{"formula": "Ba4SrAu", "sg": "P21/m, #11", "case": "(010) surface, 12.5 Å film", "xc": "r²SCAN+D3(BJ)-ATM", "workfunction [eV]": 2.31}
{"formula": "Ag5In2Sn2", "sg": "P-1", "case": "(010) surface, 5.1 Å film", "xc": "r2SCAN", "workfunction [eV]": 4.10}
{"formula": "CaPtSn", "sg": "P-62m, #189", "case": "(10-10) surface, 6.4 Å film", "xc": "r2SCAN", "workfunction [eV]": 2.68}
{"formula": "Mg3Au2In", "sg": "Pmc21", "case": "(110) surface, 7.9 Å film", "xc": "r2SCAN", "workfunction [eV]": 3.90}